DFT results

(101) surface of α-cristobalite SiO2 with a single-silanol density of 4.9 nm⁻², adsorbed product of the step O-WCl4* + BEt3 → O-WEtCl3* + BEt2Cl (earlier: WCl5 binds at O-H and loses Cl as HCl), surface coverage 0.61 nm⁻² by r2SCAN on r2SCAN+rVV10 geometries (remark: the product may have lower forms) => ΔE_vac (adsorbate-covered minus adsorbate-free surface) 0.02 eV
Si(111), with one H on each top Si atom, reacted CF3COOH (turned into C2H2F3O2 (with H from the slab, on Si)), coverage 0.87 per nm² by r2SCAN on r2SCAN+rVV10 geometries (remark: other products may be lower) => ΔE_vac (adsorbate-covered minus adsorbate-free surface) 0.30 eV
Ge(100)-(2×1), with one OH and one H on each dimer, and every OH on the same side of the row, adsorbed product of the step O-H* + AlMe2(OiPr) → O-AlMe(OiPr)* + CH4, coverage 0.78 per nm² by r2SCAN on r2SCAN+rVV10 geometries (remark: the product may have lower forms) => ΔE_vac (adsorbate-covered minus adsorbate-free surface) 0.03 eV
hydroxylated wurtzite ZnO(10-10), with 3.0 terminal OH, 3.0 bridging OH and 3.0 H2O per nm², adsorbed product of the step O-H* + Zr(NMe2)4 → O-Zr(NMe2)3* + HNMe2, coverage 0.75 per nm² by r2SCAN on r2SCAN+rVV10 geometries (remark: the product may have lower forms) => ΔE_vac (adsorbate-covered minus adsorbate-free surface) 0.01 eV
hydroxylated (-111) surface of monoclinic ZrO2 with 4.5 bridging OH groups per nm², adsorbed atomic O, surface coverage 0.75 nm⁻² by r2SCAN on r2SCAN+rVV10 geometries (remark: a bond of the surface opens) => ΔE_vac (adsorbate-covered minus adsorbate-free surface) 0.02 eV
surface-fluorinated monoclinic HfO2(001) bearing 7.6 bridging fluorine atoms per square nanometer, intact adsorbed H2O, surface coverage 0.95 nm⁻² by r2SCAN on r2SCAN+rVV10 geometries (remark: one of several forms of this termination; the surface is metastable, as it has a lower form) => ΔE_vac (adsorbate-covered minus adsorbate-free surface) -0.46 eV
(0001)-oriented α-Al2O3 with its surface hydroxylated to 15.3 bridging OH per nm², intact adsorbed WOCl4, surface coverage 0.73 nm⁻² by r2SCAN on r2SCAN+rVV10 geometries (remark: a bond of the surface opens) => ΔE_vac (adsorbate-covered minus adsorbate-free surface) 1.44 eV